Simulation summary

strontium carbonate (Pnma) | SCAN | conduction-band effective mass: 0.59 m_e